Simulation summary

At the r2SCAN molecular dynamics level, one impact of a neutral 8 eV He atom on adsorbate-free W(100) (normal impact, in-plane distance from the aim point 1.63 Å for outermost-layer W and 1.06 Å for W at depth 1.5 Å, sample at 0 K, depths referenced to the topmost host atom, negative outward) (remark: one trajectory, not a mean) shows a total kinetic energy of the slab atoms after 0.7 fs of 0.00 eV, a total kinetic energy of the slab atoms after 4 fs of 0.00 eV, a total kinetic energy of the slab atoms after 7.4 fs of 0.00 eV, a total kinetic energy of the slab atoms after 10.8 fs of 0.00 eV, a total kinetic energy of the slab atoms after 14.6 fs of 0.01 eV and a total kinetic energy of the slab atoms after 19 fs of 0.04 eV. According to r2SCAN molecular dynamics, one impact of a neutral 14.3 eV Xe atom on adsorbate-free Pt(111) (incidence angle 45° from the surface normal, impact parameters 1.69 and 0.41 Å to two top-layer Pt atoms, slab at 0 K, depth measured from the topmost host atom, positive inward) (remark: one trajectory, not a mean) has a total kinetic energy of the slab atoms after 1.3 fs of 0.00 eV, a total kinetic energy of the slab atoms after 16.5 fs of 0.00 eV, a total kinetic energy of the slab atoms after 30.6 fs of 0.00 eV, a total kinetic energy of the slab atoms after 44.8 fs of 0.00 eV, a total kinetic energy of the slab atoms after 59 fs of 0.01 eV and a total kinetic energy of the slab atoms after 74.2 fs of 0.41 eV.